First-principles data

## the gas-phase dissociative electron attachment e⁻ + TeH(NiPr2) → Te(NiPr2)⁻ + H
r2SCAN-D4//ωB97X-D3(BJ) results
remark: not checked against measurements
thermochemical onset at 0 K: 0.92 eV

## hydroxylated α-Al2O3(0001) surface with 15.3 bridging OH groups per nm², C atom (in a molecule with no bond to the surface; bonded to 3 H and O; one of 3 alike) of intact adsorbed SiPh(OMe)3, surface coverage 0.73 nm⁻²
r2SCAN+rVV10 results
bond distance R(C–H): 1.09 Å
bond distance R(C–O): 1.43 Å
perpendicular height above the outermost heavy atom of the adsorbate-free substrate: 3.0 Å

## reaction Hf(CH3)(NH3)Cp2* → Hf(NH3)Cp2* + CH3* on Hf/N-terminated HfN(100)
rev-vdW-DF2 results
remark: this method missed its lab check; only an estimate, as no saddle converged
activation energy from the adsorbed reactant: 0.57 eV

## amorphous Ga-Zn oxide (Ga:Zn = 5:1), Ga atom (bonded to 4 O; 2.56 Å from the defect) at an O vacancy (charge +2; the missing O was bonded to 2 Ga and 1 Zn; nearest metals Zn at 2.1 Å, Ga at 2.4 Å, Ga at 2.6 Å, Ga at 2.9 Å and Ga at 3.2 Å)
LAK on r2SCAN geometries results
remark: such values missed their lab check; a learned potential made the glass
quadrupole interaction constant C_Q of the ⁷¹Ga nucleus: 25.0 MHz

## reaction Ni(iPr-dad)2* → Ni(CH3CH(CH3)NCHCHNC(CH3)CH3)(iPr-dad)* + H* on Al/Ni-terminated NiAl(110) precovered with 1.8 CH3CH(CH2)CH3 per nm², 1.64 nm² cell, iPr-dad: 1,4-diisopropyl-1,4-diazabutadiene
rev-vdW-DF2 results
breaking C-H bond distance at the TS: 1.95 Å
rigid-slab imaginary frequency at the first-order saddle point, given as a positive number: 231 cm^-1
net Bader charge of the adsorbate at the transition state: 0.01 e
ZPVE correction to the forward barrier height: -0.18 eV

## intermediate of H3PO4-mediated Si-N bond scission in Si(OH)3-NHSiH3 (silicon nitride cluster model) in aqueous solution, 2 further explicit waters, etchant at 1 mol/L, associative path; at this point: adduct
ωB97M-V/SMD//B3LYP-D4 results
Si-N Wiberg bond order (bond to the leaving group): 0.40
IAO net charge q(Si) of the central atom: 1.85 e
net atomic charge of the leaving N from IAO population analysis: -0.94 e

## gaseous Sc(Me-amd)Cp2, Me-amd: N,N'-dimethylacetamidinate
ωB97X-D3(BJ) results
dipole moment: 2.59 D

## hexagonal La2O3, Hf–O defect pair (Hf(La)–O(i)), defect charge +1, at the O position coordinated by 6 lanthanum atoms at 2.73 Å
r2SCAN results
Bader charge of one O atom 1.1 Å from the defect center: -0.76 e
Bader charge of one O atom 2.0 Å from the defect center: -1.32 e
Bader charge of one O atom 2.2 Å from the defect center: -1.37 e
Bader charge of one O atom 2.3 Å from the defect center: -1.42 e
Bader charge of one O atom 2.4 Å from the defect center: -0.76 e
Bader charge of one O atom 2.9 Å from the defect center: -1.35 e

## reaction N2H4* → 2 NH2* on Ir(211) precovered with 1.6 (MeCp) per nm², A = 1.82 nm²
RPBE//rev-vdW-DF2 results
remark: any barrier to entering the layer is left out
transition-state energy referenced to the vapor-phase reactant: -0.62 eV

## sphalerite ZnTe, substitutional Pt impurity at the Zn site (Pt(Zn))
DD-RSH-CAM results
PL band width W(300 K) for electron capture by the 0 state: 0.25 eV

## the reaction N2H4* → NH2NH* + H* on Ru(10-15) precovered with 1.8 (EtCp) per nm², 1.69 nm² cell
harmonic transition-state theory on optB88-vdW//rev-vdW-DF2 results
remark: the same calculation in rev-vdW-DF2 missed its lab check on clean surfaces' barriers
log10 of the forward rate coefficient in s⁻¹ at 200 °C: 8.1
log10 of the forward rate coefficient in s⁻¹ at 300 °C: 9.0
log10 of the forward rate coefficient in s⁻¹ at 400 °C: 9.6
log₁₀(k_−1/s⁻¹), reverse step, per site with θ = 1 for each reacting adsorbate, T = 300 °C: 1.4

## Si dangling bond (backed by three O) with added S near the interface of SiO2 on Si0.75Ge0.25(001) strained to Si, 3.6 Å deep in a-SiO2, measured from interface 2
r2SCAN results
remark: one site in one model; the site was built around H, so may be tight; a lower structure may be missing; not checked against measurements
passivation reaction energy (negative if exothermic) exchanging atoms with orthorhombic S8 (Fermi level at mid-gap of Si0.75Ge0.25): -1.51 eV
passivation reaction energy (negative if exothermic) from H2S, releasing H2 (Fermi level at mid-gap of Si0.75Ge0.25): -1.23 eV